1. orthorhombic Co1 Ga1 Y1 (space group Pnma, orthorhombic): r²SCAN degree of spin polarisation of a current flowing in the best direction 16 %, maximum altermagnetic splitting ΔE_max 0.34 eV, mean altermagnetic band splitting 0.046 eV, E(lowest non-altermagnetic order) − E(lowest altermagnetic order) 17.7 meV per magnetic atom
2. CsCr2F6 (space group C2/m): PBE+U V/N 17.0 Å^3/atom
3. triclinic H5 I3 N1 P1 (space group P-1, triclinic): r2SCAN+D4 calculated smallest valence-to-conduction band separation at the same k-point 1.70 eV
4. monoclinic Cu2 S3 Te1 (space group Cm, monoclinic), compare: mixture: RPBE volume calculated with the RPBE functional 34.50 Å^3/atom, E_form (GGA-RPBE) -0.074 eV/atom
5. tetragonal La1 Sb1 Zr1 (space group P4/nmm, tetragonal): r2SCAN+rVV10 (remark: the magnetic order is undecided) net spin moment 0.22 μB/atom
6. tetragonal Er1 Mg2 (space group I4/mmm, tetragonal): GGA-PBE (remark: 4f moments left out) net spin moment 0.00 μB/atom
7. orthorhombic Ni5 Si3 Y1 (space group Cmcm, orthorhombic): r²SCAN net spin moment 0.00 μB/atom
8. tetragonal Bi1 Pt2 Tb5 (space group I4/mcm, tetragonal): GGA-PBE ρ_calc 10.83 g/cm³, energy above the convex hull of competing phases 2 meV per atom, density of states at the Fermi energy 0.93 per eV per atom
9. monoclinic Br1 I1 Zr1 (space group P2_1/m, monoclinic): r2SCAN+rVV10 ΔEf -1.25 eV/atom
10. monoclinic C2 In1 K1 N4 (space group C2/m, monoclinic): an optimally tuned hybrid (PBE-based) short-range HFX fraction αSR (tuned) 29.9 %, quadratic spread of the Wannier function used to tune the functional 3.27 Å²
11. cubic Cs2 F6 Hg1 Pd1 (space group Fm-3m, cubic): HSE calculated smallest valence-to-conduction band separation at the same k-point 2.81 eV, ρ_calc 6.23 g/cm³
12. cubic Ni1 O6 Sr2 Te1 (space group Fm-3m, cubic): r²SCAN ΔEf -2.13 eV/atom
13. monoclinic Co1 Li2 S4 Sn1 (space group Pc, monoclinic): a test of r2SCAN's magnetic order (no splitting calculated) mean AM spin splitting at the HSE06 level 0.000 eV
14. β-NaFeO2-type LiInS2: HSE calculated bandgap energy 3.35 eV; vs observed: band gap 3.56 eV (298 K)
15. KFeO2 (space group C2): r2SCAN+U ρ_calc 2.95 g/cm³, energy above the convex hull of competing phases 147 meV per atom
16. monoclinic Ag1 Br1 Cl1 (space group C2/m, monoclinic): r2SCAN+rVV10 (remark: without LO-TO splitting) highest Γ-point phonon frequency 249 1/cm
17. tetragonal Fe1 Ru1 Si1 Zn1 (space group I-4m2, tetragonal): r²SCAN net spin moment 0.00 μB/atom
18. monoclinic Al(CO3)(OH) (space group Cc, monoclinic): HSE V/N 10.6 Å^3/atom
19. cubic Cu2 H6 Ru1 (space group Fm-3m, cubic): r²SCAN V/N 6.8 Å^3/atom
20. K11LiMn4O16 (space group I-42m): r2SCAN+U (remark: the magnetic order is undecided) net spin moment 0.00 μB/atom
21. Rb7Fe2F11 (space group C2/m): r2SCAN+U calculated smallest valence-to-conduction band separation at the same k-point 3.16 eV
22. orthorhombic K2 Pd3 Se4 (space group Fmmm, orthorhombic): r²SCAN ΔEf -0.81 eV/atom
23. hexagonal Gd2 Mn1 Os3 (space group P6_3/mmc, hexagonal): r²SCAN calculated bandgap energy 0.00 eV
24. LiBiTe2 (space group P3m1): r2SCAN+rVV10 V/N 32.0 Å^3/atom
25. B32 NaTl: r²SCAN ρ_calc 7.19 g/cm³, energy above the convex hull of competing phases -18 meV per atom, cohesive energy Ec 1.75 eV/atom, density of states at the Fermi energy 0.262 per eV per atom
26. tetragonal Cu1 K1 Se1 (space group P4/nmm, tetragonal): HSE calculated smallest valence-to-conduction band separation at the same k-point 1.43 eV, ρ_calc 4.31 g/cm³, energy above the convex hull of competing phases 70 meV per atom
27. tetragonal Ag1 Ba2 H5 (space group P4/mmm, tetragonal): HSE net spin moment 0.00 μB/atom
28. monoclinic H1 Mn1 O4 Sr2 (space group P2_1, monoclinic): r2SCAN+rVV10 max. atomic moment 3.03 μ_B, net magnetization 0.00 T, energy gain of the FM state over the most stable alternative spin configuration -23 meV per magnetic atom
29. orthorhombic Al1 Cs1 Ge1 Si4 (space group Ama2, orthorhombic): r²SCAN V/N 23.9 Å^3/atom
30. triclinic Cl14 Pd5 (space group P-1, triclinic): HSE calculated smallest valence-to-conduction band separation at the same k-point 1.64 eV
31. Tl3PbInTe3 (space group Fmm2): r2SCAN+rVV10 net spin moment 0.00 μB/atom
32. hexagonal Co3 Mg1 Mn3 P4 (space group P-6m2, hexagonal): GGA-PBE ρ_calc 6.24 g/cm³, energy above the convex hull of competing phases 8 meV per atom, cohesive energy Ec 4.47 eV/atom, density of states at the Fermi energy 0.59 per eV per atom